r2SCAN+rVV10 predicts that a freestanding (001)-oriented monoclinic HfO$_2$ (P21/c) thin film with a thickness of 6 cation layers (26 Å² surface cell, 1 × (one O swapped for 2 Cl) on each of the top and bottom faces) (remark: not checked against measurements) has a ⟨d$_M$–O⟩ for surface μ_4-O of 2.17 Å and an avg. Bader charge of surface O (CN = 4) of -1.34 e.